(010) orthorhombic TiGeO$_4$ surface (space group Cmmm, No. 65), 12.9 Å slab / DFT-PBEsol / theoretical E$_{gap}$ 1.33 eV